Simulation summary

Crystal & Symmetry & Case & Functional & Remark & Result \\
\hline
lanthanum copper oxyselenide & P4/nmm, No. 129 & (100) surface, slab thickness = 4.0 Å & MACE-MPA-0 (machine-learned potential) & - & surface energy 0.55 J m-2 \\
CeCu2Ge2 & I4/mmm & (100) surface, 4.1 Å film & PBEsol & - & mean nearest-neighbour (NN) spacing 2.521 angstrom; z$_{max}$ − z$_{min}$ of the slab's atomic positions 2.370 angstrom; min. internuclear distance 2.399 angstrom \\
3R-MoSSe & R3m & sheet, 2 layers & PBE+D3(BJ) & - & cleavage energy E$_{cl}$ 0.61 J m-2 \\
SnAgAuCu & F$\bar{4}$3m, No. 216 & - & r2SCAN & - & electronic density of states near the Fermi level (within about 0.4 eV) 0.233 states/eV per atom; energy relative to the composition-weighted average of Cu$_{2}$AgSn and Au$_{2}$AgSn in their Fm$\bar{3}$m forms 34.06 meV atom⁻¹ \\
Mg$_{2}$SSe & R3m, No. 160 & - & r2SCAN & - & calculated direct band gap 3.285 eV \\
GaInSb$_{2}$ & P3m1, No. 156 & (11$\bar{2}$0) surface, slab thickness = 4.5 Å & LDA & doubtful: it includes the strain energy of another functional's geometry & surface energy 0.46 J m-2 \\
Ti$_{2}$CN & C2/m, No. 12 & oxygen substituting for nitrogen (O$_{N}$), 12.5% O doping & PBEsol & - & electronic density of states near the Fermi level (within about 0.4 eV) 0.323 states/eV per atom \\
Zn$_{2}$PdPt & Pmmm, No. 47 & (110) surface, slab thickness = 8.7 Å & PBE & - & electronic density of states near the Fermi level (within about 0.2 eV) 0.314 states/eV per atom \\